A Zn atom (bonded to 4 O; 2.82 Å from the defect) at interstitial H (charge +1; as a hydroxyl; nearest metals Ga at 2.5 Å, Zn at 2.5 Å, Zn at 2.8 Å, Ga at 3.0 Å and Zn at 3.3 Å) in amorphous gallium-zinc oxide (1:2 Ga:Zn) was studied in DFT-r2SCAN (remark: not checked against measurements; a learned potential made the glass; includes a lasting rearrangement of the glass; without the cell's charged background, about 0.2 eV higher per unit of positive charge; with the core hole its sign may differ), where its initial-state chemical shift of the Zn 1s binding energy from its mean in the defect-free film equals -0.37 eV and its initial-state Zn 1s core-level binding energy shift relative to the same atom in the defect-free structure equals 0.23 eV. Within DFT-r2SCAN, a Zn atom (bonded to 5 O; 2.45 Å from the defect) at two interstitial H from a split H2 (charge 0; as one H on metal and a hydroxyl; the metals nearest to either H are Zn at 1.6 Å, Zn at 1.7 Å, Zn at 2.5 Å, Zn at 2.5 Å and In at 2.7 Å) in amorphous indium-zinc oxide (1:3 In:Zn) (remark: not checked against measurements; a learned potential made the glass; includes a lasting rearrangement of the glass; with the core hole its sign may differ) is found to have an initial-state chemical shift of the Zn 1s binding energy from its mean in the defect-free film of -0.46 eV and an initial-state Zn 1s core-level binding energy shift relative to the same atom in the defect-free structure of 0.03 eV. Within DFT-r2SCAN, a Zn atom (bonded to 4 O and 1 H; to 4 O without the defect; 2.23 Å from the defect) at interstitial H (charge -1; as H on metal; nearest metals Zn at 1.7 Å, In at 1.9 Å, Zn at 2.2 Å, Zn at 3.3 Å and In at 3.5 Å) in amorphous In-Ga-Zn-O (In:Ga:Zn = 5:1:6) (remark: not checked against measurements; a learned potential made the glass; usually not the lowest form at this charge; without the cell's charged background, about 0.2 eV higher per unit of positive charge; with the core hole its sign may differ) is found to have an initial-state chemical shift of the Zn 1s binding energy from its mean in the defect-free film of 0.01 eV and an initial-state Zn 1s core-level binding energy shift relative to the same atom in the defect-free structure of -0.06 eV. Within DFT-r2SCAN, a Zn atom (neighbours O at 1.98, 2.02, 2.02 and 2.49 Å; H at 1.71 Å; nearest metal Zn at 3.12 Å; 1.71 Å from the defect) at interstitial H (charge -1; as H on metal; nearest metals Zn at 1.7 Å, In at 1.9 Å, In at 2.8 Å, Zn at 2.8 Å and Zn at 2.9 Å) in amorphous indium-zinc oxide (1:5 In:Zn) (remark: not checked against measurements; a learned potential made the glass; usually not the lowest form at this charge; without the cell's charged background, about 0.2 eV higher per unit of positive charge; with the core hole its sign may differ) is found to have an initial-state chemical shift of the Zn 1s binding energy from its mean in the defect-free film of 0.00 eV and an initial-state Zn 1s core-level binding energy shift relative to the same atom in the defect-free structure of 0.13 eV. A Zn atom (bonded to 4 O; to 5 O without the defect; 3.13 Å from the defect) at an O vacancy holding one H (charge +1; as H on metal; the missing O was bonded to 4 In; nearest metals In at 2.0 Å, In at 2.4 Å, In at 2.5 Å, In at 2.7 Å and Zn at 3.1 Å) in amorphous indium-zinc oxide (5:1 In:Zn) was studied in DFT-r2SCAN (remark: not checked against measurements; a learned potential made the glass; without the cell's charged background, about 0.2 eV higher per unit of positive charge; with the core hole its sign may differ), where its initial-state chemical shift of the Zn 1s binding energy from its mean in the defect-free film equals 0.18 eV and its initial-state Zn 1s core-level binding energy shift relative to the same atom in the defect-free structure equals -0.07 eV. Within DFT-r2SCAN, a Zn atom (bonded to 4 O; 3.88 Å from the defect) at an O vacancy (charge +2; the missing O was bonded to 2 Ga and 1 Zn; nearest metals Ga at 2.0 Å, Ga at 2.4 Å, Zn at 2.7 Å, Ga at 3.5 Å and Ga at 3.7 Å) in amorphous gallium-zinc oxide (1:1 Ga:Zn) (remark: not checked against measurements; a learned potential made the glass; without the cell's charged background, about 0.2 eV higher per unit of positive charge; with the core hole its sign may differ) is found to have an initial-state chemical shift of the Zn 1s binding energy from its mean in the defect-free film of 0.39 eV and an initial-state Zn 1s core-level binding energy shift relative to the same atom in the defect-free structure of -0.10 eV.